Calculated properties

Compound  Case  Theory  Remark  Result
antipolar o-ZrO₂ (Pbca) with 12.5% Y cation substitution compensated by 3.12% vacancies on the O sublattice  on a (001) polar-phase template at -2% epitaxial strain, in its own energetically favored orientation, one Zr₂₈Y₄O₆₂ quasirandom configuration  r2SCAN meta-GGA  not checked against measurements  shortest axis of the pseudocubic unit cell 5.010 Å; bpc (apc ≤ bpc ≤ cpc) 5.192 Å; length of the longest pseudocubic cell edge 5.309 Å
diamond cubic silicon  Auᵢ, q = +1  HSE06 (partly with r²SCAN force constants) + T-matrix  not checked against measurements; from a small supercell, whose images affect the defect strongly; rough, as an atom is too loosely held to be harmonic  lowest phonon scattering resonance frequency (sharp or broad) from phase-shift analysis 0.65 THz
the reaction CH2CN* → CHCN* + H* on Hf/N-terminated HfN(100)  -  r²SCAN+rVV10//rev-vdW-DF2  not checked against measurements  reaction energy with each species adsorbed separately -0.16 eV
the reaction SiHCl3* → SiHCl2* + Cl* on Co/Si-terminated CoSi(100) precovered with 3.2 Me-amd per nm²  1.56 nm² cell, Me-amd: N,N'-dimethylacetamidinate  rev-vdW-DF2  this method missed its lab check on clean surfaces' barriers; the layer has a lower arrangement that the search missed; the barrier may be too low, as DFT didn't follow the whole path  Ea from the adsorbed reactant 0.59 eV; ETS relative to the gas-phase reactant 0.03 eV